Computed values

Task: estimate the r²SCAN result for a neutral B interstitial in CoGa5 in I4/mcm (24-atom cell, Co-rich).
Answer: formation enthalpy 1.44 eV

Q: What does HSE06 give for a neutral Al-on-Ga antisite in GaAl3N4 in I-42m (40-atom cell, from the pure elements) (remark: doubtful: it includes the strain energy of another functional's geometry)?
A: The formation enthalpy is -1.84 eV.

Task: estimate the PBEsol result for neutral V_Mo (next to 2 Al, 4 Mo and 2 Ti) in monoclinic AlMo6Ti in C2/m, no. 12 (24-atom cell, μ_i = μ_i(pure element)).
Answer: formation enthalpy 2.89 eV

Task: estimate the HSE06 result for neutral V_Th (4-fold site) in rhombohedral Th3N4 in R-3m, no. 166 (supercell size: 28 atoms, chemical potential limit: N-rich) (remark: doubtful: it includes the strain energy of another functional's geometry).
Answer: formation enthalpy 9.52 eV

Q: What does PBEsol give for neutral Au_Hf in tetragonal Au2ZrHfGe4 in P4mm, no. 99 (32-atom cell, μ_i = μ_i(pure element))?
A: The formation enthalpy is 2.98 eV.

Task: estimate the HSE06 result for neutral V_Te (site 2 of 4) in monoclinic ZnCd4SeTe4 in Cm, no. 8 (30-atom cell, μ_i = μ_i(pure element)) (remark: doubtful: it includes the strain energy of another functional's geometry).
Answer: formation enthalpy 2.86 eV

Task: estimate the PET-OMat-S (machine-learned potential) result for a neutral Al-on-C antisite (next to 6 W) in NbWAlC in P-3m1 (32-atom cell, from the pure elements).
Answer: formation enthalpy 4.59 eV

Q: What does BLYP give for neutral V_Ni in monoclinic NiRh3B2 in C2/m, no. 12 (36-atom cell, μ_i = μ_i(pure element)) (remark: doubtful: it includes the strain energy of another functional's geometry)?
A: The formation enthalpy is -0.37 eV.

Task: estimate the r²SCAN result for neutral V_Sn in tetragonal SnHgCuAgTe4 in I-4, no. 82 (32-atom cell, μ_i = μ_i(pure element)).
Answer: formation enthalpy 2.31 eV

Q: What does rVV10 give for a neutral S-on-Se antisite (site 1 of 2) in Se2S in P21 (48-atom cell, S-rich)?
A: The formation enthalpy is -0.14 eV.

Task: estimate the PET-OMat-S (machine-learned potential) result for neutral V_Hg (site 2 of 2) in trigonal ZnHg2Cd3S6 in P3m1, no. 156 (48-atom cell, μ_i = μ_i(pure element)).
Answer: formation enthalpy 1.90 eV

Q: What does MACE-MPA-0 (machine-learned potential) give for a neutral Pd interstitial in NaLuPd6O8 in Pm-3 (32-atom cell, from the pure elements)?
A: The formation enthalpy is 3.88 eV.